Simulation summary

The reaction Si-N + H2 → Si-H + H-N of one molecule with one Si-N bond in Hf2Si2O5N2 with an amorphous structure (N bound to 3 Si is displaced from Si with 2 O and 2 N ligands, at a single representative 1.69 Å bond forming Si–N–Si angles of 120° and 151°) was studied in rev-vdW-DF2 on r2SCAN+rVV10 geometries (remark: not checked against measurements; a learned potential made the glass; the search is unsure in glasses with a metal), where its energy of the molecule beside the bond before it reacts (relative to the free gas and the empty glass) equals -0.25 eV. The reaction La-O + H2 → La-H + H-O of one molecule with one La-O bond in La2Si2O7 with an amorphous structure (at a representative 2.64 Å La–O bond, with the attacked La coordinated by 8 O, and the leaving O by 1 Si and 3 La at 94°, 98° and 113° to that bond) was studied in r2SCAN on r2SCAN+rVV10 geometries (remark: not checked against measurements; a learned potential made the glass; the search is unsure in glasses with a metal), where its energy of the molecule beside the bond before it reacts (relative to the free gas and the empty glass) equals 0.16 eV.